crystal	space group	theory	remark	electron effective mass m* [mₑ]
CaLi4AsP	P2/m	LMBJ	doubtful	0.50
MgAl<sub>2</sub>SnAs<sub>4</sub>	I-42m, no. 121	r2SCAN	-	0.35
PbB<sub>2</sub>O<sub>3</sub>F<sub>2</sub>	P31m, no. 157	rev-vdW-DF2	-	0.98
ordered FrBr<sub>0.4</sub>I<sub>0.6</sub>	C2/m, no. 12	PBEsol	-	0.31